Simulation summary

Within TASK, interstitial In near the interface of amorphous SiO2 on amorphous InGaZnO4 (model 2) (within amorphous SiO2, 3.7 Å off interface 2, attached to 4 O in charge state q = +3, to 1 O in charge state q = +1) (remark: one site in one model; one charge is only metastable; includes a wider rearrangement of the stack; not converged with the cell's size; an unsure charge correction; the same calculation in HSE06 missed its lab check) is found to have a transition level above valence band of amorphous InGaZnO4 (+3/+2) of 2.57 eV.